freestanding Ga2O3 membrane with (-201) faces and 6 cation layers, taken from the β polymorph (C2/m), indexed on a 12.2 × 3.0 × 5.8 Å cell, 2×1 cell, with 1 × (3 O replaced by 2 N) on each face per 45 Å² cell
functional: r²SCAN+rVV10
remark: not checked against measurements
effective coordination number in cation layer 1 (counted from the surface, mean of both faces): 4.3
effective coordination number in cation layer 2 (counted from the surface, mean of both faces): 4.2
effective coordination number in cation layer 3 (counted from the surface, mean of both faces): 4.9

CoCp(CO)2 adsorbed on β-Si3N4(0001) with 6.0 NH2 and 6.0 NH per nm², adsorbed as the whole molecule, 0.67 per square nanometre
functional: RPBE-D3//r²SCAN+rVV10
remark: not checked against measurements
adsorption energy (negative if bound): -0.58 eV

L12 ScPt3 (Pm-3m), r2SCAN structure
functional: LAK + Boltzmann transport with a constant mean free path
remark: the same calculation in r2SCAN missed its lab check
ordinary weak-field Hall coefficient at 295 K (negative if electron-like): 2.94 ×10⁻¹⁰ m³/C

amorphous InGaZnO4 of low density (5.53 g/cm³), O atom (bonded to 2 In, 1 Ga and 1 Zn at 1.87 to 2.53 Å), defect-free, quenched sample 4
functional: LAK on r²SCAN geometries
remark: such values missed their lab check; a learned potential made the glass
quadrupole coupling C_Q of ¹⁷O: 3.55 MHz

AlN(10-10), with one NH2 on each top Al and one H on each top N, after replacing 2.2 NH2 per nm² by F, lateral cell area of 0.93 nm²
functional: r²SCAN+rVV10
highest occupied level of the slab's upper half (relative to vacuum): -5.84 eV
lowest unoccupied level of the slab's upper half (relative to vacuum): -1.31 eV

gaseous SnMe3(OH), name: hydroxotrimethyltin
functional: B2GP-PLYP-D3(BJ)//ωB97X-D3(BJ)
remark: not checked against measurements; the ion is at best metastable
adiabatic electron affinity: -0.40 eV
anion vertical detachment energy: 1.00 eV

ferroelectric o-phase (Pca21) Hf0.5Zr0.5O2 (001) layer between two grounded W (110) contacts, 8 cation planes thick, ordered alloy, bcc W strained to fit the film, abrupt single-domain model, polarization counted from cubic fluorite, with Al in place of all the outermost cations and 1/2 O removed for each outermost cation at its top interface, polarized toward the top interface, planes counted from the interface that the polarization points away from
functional: r²SCAN+rVV10
remark: not checked against measurements
mean cation Bader charge in cation plane 7: 2.67 e
mean cation Bader charge in cation plane 8: 2.13 e

dangling bond of Si3≡Si• type near the Si(001)/HfO2 interface, 0.7 Å into the Si from interface 2, the lower (001) face of Si against HfO2, total charge 0, reaction: Si• + NH3 → Si-NH2 + H
functional: HSE
remark: one path at one site in one model; the released atom ends up bonded, not free; more than one step, with one saddle converged; not checked against measurements
energy of the transition state relative to the neutral dangling bond alone and NH3 in the gas: 0.58 eV